When the (11-20) surface plane of trigonal SSeZn2 (space group P3m1) (3.9 Å film) is calculated with PET-OMAD-S+D3(BJ) (machine-learned potential), the surface energy is 0.6 J/m².

We ran rSCAN on the (110) surface plane of cubic Hf (space group Fm-3m) (14.0 Å film) (remark: doubtful: it includes the strain energy of another functional's geometry) and found that its surface energy is 1.8 J/m².

We ran PET-MAD-S 1.6 (machine-learned potential) on the (110) surface plane of tetragonal AlInN5Sc3 (space group I4mm) (8.9 Å film) and found that its surface energy is 1.1 J/m².

As measured, NbC (Fm-3m) has a mean surface energy of 2.35 J/m². We ran PET-MAD-S 1.6 (machine-learned potential) on the (110) surface of NbC (space group F-43m) (3.4 Å film) and found that its surface energy is 2.2 J/m².

When the (100) surface plane of tetragonal PbSe5Sn4 (space group I4/mmm) (8.6 Å film) is calculated with DFT (LDA) (remark: doubtful: it includes the strain energy of another functional's geometry), the surface energy is 0.4 J/m².

When the (100) surface plane of orthorhombic CdSb2 (space group Pna21) (5.7 Å film) is calculated with PET-OMAD-S (machine-learned potential), the surface energy is 0.2 J/m².

When the (11-20) surface plane of CuPt-ordered As2GaIn (space group R3m) (6.3 Å film) is calculated with PET-OMat-S (machine-learned potential), the surface energy is 0.5 J/m².

When the (10-11) surface of mitrofanovite Pt3Te4 (space group R-3m) (3.5 Å film) is calculated with PET-OMat-S (machine-learned potential), the surface energy is 0.4 J/m².

When the (110) surface plane of tetragonal NbP (space group I41md) (7.1 Å film) is calculated with DFT-PBE, the surface energy is 2.2 J/m².

We ran DFT (LDA) on the (100) surface of TaNbN2 (space group Imm2) (8.7 Å film) and found that its surface energy is 3.5 J/m².

When the (11-20) surface of TiAl4 (space group R-3m) (8.8 Å film) is calculated with DFT-PBEsol (remark: doubtful: it includes the strain energy of another functional's geometry), the surface energy is 1.4 J/m².

When the (11-20) surface plane of hexagonal AlSiSr (space group P-6m2) (8.5 Å film) is calculated with MACE-MPA-0 (machine-learned potential), the surface energy is 0.9 J/m².

We ran DFT (LDA) on the (100) surface plane of monoclinic NbO2 (space group C2/m) (12.4 Å film) (remark: doubtful: it includes the strain energy of another functional's geometry) and found that its surface energy is 1.7 J/m².

We ran WC on the (101) surface plane of tetragonal Hf2Si (space group I4/mcm) (14.0 Å film) (remark: doubtful: it includes the strain energy of another functional's geometry) and found that its surface energy is 2.5 J/m².

When the (111) surface plane of L12 InLa3 (space group Pm-3m) (14.7 Å film) is calculated with DFT-r2SCAN, the surface energy is 0.8 J/m².

We ran PET-MAD-S 1.6 (machine-learned potential) on the (11-20) surface plane of trigonal CIn2S (space group P3m1) (5.7 Å film) and found that its surface energy is 0.9 J/m².